Simulation summary

compound & case & method & remark & result \\
\hline
combined attack of HF and H3O⁺ in water that cleaves the Zr–N bond of the oxidized zirconium nitride surface model ZrF3-NHZr(OH)3 & 3 further explicit waters, etchant at 1 mol/L, its parts already together, a path on which the metal first binds the new group & LC-ωPBE-D3(BJ)/SMD//B3LYP-D4 & this method missed its lab check; the metal has fewer neighbors than in many solids, so may react far more easily than its film; the metal may hold too few waters; ωB97M-V's barriers on metals are below measured ones; forms with a further bridge, which can be much lower, were left out & Gibbs energy of activation at 25 °C taken as the largest increase from the reactants or any preceding minimum 53.9 kJ mol⁻¹; log10 of the Eyring rate constant per bond (s⁻¹) at 25 °C and 1 M preassociated etchant 3.3 \\
aqueous-phase OH⁻ attack cleaving the Hf–N linkage of the HfF3-NHHf(OH)3 cluster representing an oxidized hafnium nitride surface & 3 further explicit waters, etchant at 1 mol/L, hydrolysis & PBE0-D3(BJ)/SMD//B3LYP-D4 & this method missed its lab check; the metal has fewer neighbors than in many solids, so may react far more easily than its film; the metal may hold too few waters; ωB97M-V's barriers on metals are below measured ones; forms with a further bridge, which can be much lower, were left out & Gibbs energy of activation at 25 °C taken as the largest increase from the reactants or any preceding minimum 79.9 kJ mol⁻¹; log10 of the reaction rate per bond in 1/s from the Eyring equation at 25 °C with 1 M etchant -1.2 \\
H3PO4-assisted hydrolysis of the Si–H bond of the silicon cluster model SiH2(SiH3)-H in aqueous solution & 3 further explicit waters, etchant at 1 mol/L, direct path with no adduct & PBE0-D3(BJ)/SMD//B3LYP-D4 & this method missed its lab check & Gibbs energy of activation at 25 °C taken as the largest increase from the reactants or any preceding minimum 126.3 kJ mol⁻¹; log10 of the reaction rate per bond in 1/s from the Eyring equation at 25 °C with 1 M etchant -9.3 \\
Ge-Si bond oxidation by H2O2 + HCl in water (SiGe, cluster model GeH(SiH3)2-SiH3) & 3 further explicit waters, etchant at 1 mol/L, its parts already together, one-step oxidation & ωB97M-V/SMD//B3LYP-D4 & this method missed its lab check; ωB97M-V's barriers for Ge and SiGe are far above those from measured etch rates & Gibbs energy of activation at 25 °C taken as the largest increase from the reactants or any preceding minimum 139.3 kJ mol⁻¹; log10 of the Eyring rate constant per bond (s⁻¹) at 25 °C and 1 M preassociated etchant -11.6 \\
the aqueous cleavage of the Hf-O bond of Hf(OH)3-OHf(OH)3 (a cluster model of HfO2) by F⁻ & 2 further explicit waters, etchant at 1 mol/L, a path on which the metal first binds the new group & ωB97M-V/C-PCM//B3LYP-D4 & this method missed its lab check; the metal has fewer neighbors than in many solids, so may react far more easily than its film; the metal may hold too few waters; ωB97M-V's barriers on metals are below measured ones; forms with a further bridge, which can be much lower, were left out & Gibbs energy of activation at 25 °C taken as the largest increase from the reactants or any preceding minimum 64.3 kJ mol⁻¹; log10 of the reaction rate per bond in 1/s from the Eyring equation at 25 °C with 1 M etchant 1.5 \\
the aqueous oxidation of the Si-Si bond of SiH2F-SiH3 (a cluster model of silicon) by H2SO5 & 3 further explicit waters, etchant at 1 mol/L, its parts already together, an alternative to the lowest path found, one-step oxidation & ωB97M-V/SMD//B3LYP-D4 & this method missed its lab check & Gibbs energy of activation at 25 °C taken as the largest increase from the reactants or any preceding minimum 97.0 kJ mol⁻¹ \\
aqueous cleavage of the Si-C bond of Si(OH)2-CH2 in the ring Si(OH)2CH2(SiH2CH2) (a cluster model of SiC or SiCO) by acid hydrolysis with H3O⁺ & 3 further explicit waters, etchant at 1 mol/L, direct path with no adduct & r2SCAN-D4/SMD//B3LYP-D4 & this method missed its lab check; probably too high, as the hydronium must stay beside the bond & Gibbs energy of activation at 25 °C taken as the largest increase from the reactants or any preceding minimum 98.1 kJ mol⁻¹; log10 of the reaction rate per bond in 1/s from the Eyring equation at 25 °C with 1 M etchant -4.4 \\
aqueous Si-Si bond oxidation reaction SiH(OH)2-SiH3 + H2O2 (cluster model of silicon) & 3 further explicit waters, etchant at 1 mol/L, a second alternative to the lowest path found, multistep oxidation & LC-ωPBE-D3(BJ)/SMD//B3LYP-D4 & this method missed its lab check & Gibbs energy of activation at 25 °C taken as the largest increase from the reactants or any preceding minimum 121.1 kJ mol⁻¹ \\
cleavage of the Si–Si bond in the Si cluster model Si(SiH3)(OH)2-SiH3 by HF in water & 4 further explicit waters, etchant at 1 mol/L, an alternative to the lowest path found, associative path & r2SCAN-D4/SMD//B3LYP-D4 & this method missed its lab check & Gibbs energy of activation at 25 °C taken as the largest increase from the reactants or any preceding minimum 67.4 kJ mol⁻¹ \\
wet-etch step in which H3PO4 in water breaks the Si-O bond of the SiO2 cluster model SiF3-OSi(OH)3 & 4 further explicit waters, etchant at 1 mol/L, associative path & ωB97M-V/SMD//B3LYP-D4 & this method missed its lab check; the vibrations don't confirm a saddle & Gibbs energy of activation at 25 °C taken as the largest increase from the reactants or any preceding minimum 40.8 kJ mol⁻¹; log10 of the reaction rate per bond in 1/s from the Eyring equation at 25 °C with 1 M etchant 5.6; common logarithm of the per-bond second-order rate constant k_2 in L mol⁻¹ s⁻¹ (Eyring theory, 25 °C, infinite dilution) 5.6 \\
aqueous cleavage of the Si-C bond of Si(OH)-CH2 at a corner of the cage Si4(CH2)6, whose other corners bear H (a cluster model of SiC) by water & 3 further explicit waters, in pure water, a second alternative to the lowest path found, direct path with no adduct & ωB97M-V/SMD//B3LYP-D4 & this method missed its lab check & Gibbs energy of activation at 25 °C taken as the largest increase from the reactants or any preceding minimum 214.3 kJ mol⁻¹ \\
Si-Ge bond-breaking step in wet etching of SiGe (modeled by the SiH2(GeH3)-GeH3 cluster) by liquid water & no further explicit waters, etchant at 1 mol/L, direct path with no adduct & ωB97M-V/C-PCM//B3LYP-D4 & this method missed its lab check; ωB97M-V's barriers for Ge and SiGe are far above those from measured etch rates & Gibbs energy of activation at 25 °C taken as the largest increase from the reactants or any preceding minimum 163.3 kJ mol⁻¹; log₁₀(k_TST/s⁻¹) per bond (pure H₂O, 25 °C) -15.8 \\
aqueous oxidation of the Ge-H bond of GeH2(GeH3)-H (a cluster model of germanium) by peracetic acid with HF & 3 further explicit waters, etchant at 1 mol/L, its parts already together, one-step oxidation & PBE0-D3(BJ)/SMD//B3LYP-D4 & this method missed its lab check; B3LYP-D4 and ωB97M-V disagree, so the saddle may be misplaced; ωB97M-V's barriers for Ge and SiGe are far above those from measured etch rates & Gibbs energy of activation at 25 °C taken as the largest increase from the reactants or any preceding minimum 100.4 kJ mol⁻¹; log10 of the Eyring rate constant per bond (s⁻¹) at 25 °C and 1 M preassociated etchant -4.8 \\
the aqueous oxidation of the Si-H bond of Si(OH)-H on an edge of a ten-atom cage cut from silicon and capped with H, as on a (100) face (a cluster model of silicon) by H2O2 with F⁻ & 3 further explicit waters, etchant at 1 mol/L, its parts already together, multistep oxidation & ωB97M-V/C-PCM//B3LYP-D4 & this method missed its lab check & Gibbs energy of activation at 25 °C taken as the largest increase from the reactants or any preceding minimum 86.6 kJ mol⁻¹; log10 of the Eyring rate constant per bond (s⁻¹) at 25 °C and 1 M preassociated etchant -2.4 \\
aqueous oxidation of the Si-As bond of SiH2(OH)-AsH2 (a cluster model of arsenic-doped silicon) by peracetic acid with HF & 3 further explicit waters, etchant at 1 mol/L, its parts already together, multistep oxidation & LC-ωPBE-D3(BJ)/SMD//B3LYP-D4 & this method missed its lab check & Gibbs energy of activation at 25 °C taken as the largest increase from the reactants or any preceding minimum 98.0 kJ mol⁻¹; log10 of the Eyring rate constant per bond (s⁻¹) at 25 °C and 1 M preassociated etchant -4.4 \\
Si-H bond scission in SiH(NH2)2-H by HF2⁻ in aqueous solution, as a model of hydrogen-rich nitride or polysilazane & 3 further explicit waters, etchant at 1 mol/L, associative path & r2SCAN-D4/SMD//B3LYP-D4 & this method missed its lab check; probably overstates the barrier, as another protonated group would leave first & Gibbs energy of activation at 25 °C taken as the largest increase from the reactants or any preceding minimum 83.1 kJ mol⁻¹; log10 of the reaction rate per bond in 1/s from the Eyring equation at 25 °C with 1 M etchant -1.8 \\